Simulation summary

At the LAK on r²SCAN geometries level, an O atom (neighbours Zn at 1.97 Å (which has 4 O), Zn at 2.03 Å (4 O), Zn at 2.04 Å (4 O), Zn at 2.14 Å (4 O); H at 2.28 Å; 2.28 Å from the defect) with the most spin in its sphere at interstitial H (charge 0; as H on metal; nearest metals Zn at 1.7 Å, Zn at 1.8 Å, Zn at 1.9 Å, Zn at 2.8 Å and Zn at 3.5 Å) in amorphous Ga-Zn oxide (Ga:Zn = 1:2) (remark: a learned potential made the glass; the structure isn't a minimum in HSE06; this form is never the stable one in HSE06) shows a Fermi contact coupling A_iso of ¹⁷O of -65.0 MHz, a smallest-magnitude principal value of the ¹⁷O hyperfine tensor of -30.0 MHz, an oxygen-17 principal hyperfine parameter A of intermediate magnitude of -31.0 MHz and a principal ¹⁷O hyperfine coupling constant of largest magnitude of -135 MHz.